First-principles data

reaction 2 AlH3(N(CH3)3)(g) + WO2Cl2(g) → W(s) + 2 AlCl(g) + 4/3 N(CH3)3(g) + 2 CO(g) + 6 H2(g) + 1/3 N2(g) by ωB97M(2) with measured sublimation enthalpies (remark: the same calculation in ωB97M-V missed its lab check) -> heat of reaction at 298 K (ΔH) 4.84 eV